First-principles data

crystal	symmetry	functional	shear modulus [GPa]	Young's modulus [GPa]
Cd14 Se16 Sn1	Cm, no. 8	r²SCAN+rVV10	14	38
Bi1 I1 O3 Te1	P2₁/c, no. 14	r²SCAN+D4	15	37
Ge1 Si3	P4̄m2, no. 115	DFT (r2SCAN)	66	160
Fe1 Li1 O2	Fd3̄m, no. 227	r²SCAN+U	84	210
Ba1 O5 Si2	P2₁/c, no. 14	DFT (r2SCAN)	36	93
As4 Ba1 La4 S1	I4/mmm, no. 139	r²SCAN+rVV10	40	100
Ca2FeGaO6	P21/c	r²SCAN+U	90	228
Co2 Cs3 N4 Nb1	P1̄, no. 2	DFT (r2SCAN)	14	39
marcasite FeTe2	Pnnm	DFT (r2SCAN)	80	188
B1 Co1 Ru2 Ti1	P4/mbm, no. 127	DFT (r2SCAN)	138	352
B8 Ba24 Ir1 O24 P7	P3̄m1, no. 164	DFT (r2SCAN)	30	74
In1 Se2 Ta1	P6̄m2, no. 187	DFT (r2SCAN)	24	61
As1 Ru1 Sb1	P2₁2₁2₁, no. 19	DFT (r2SCAN)	100	242
As1 B3 Ca9 O9 Sb2	P6₃/mmc, no. 194	DFT (r2SCAN)	46	113
Ba4 Mg1 O12 Te2 Zn1	R3̄m, no. 166	r²SCAN+rVV10	75	189
Cr4 Gd4 O20 Si1	C2/m, no. 12	DFT (r2SCAN)	34	91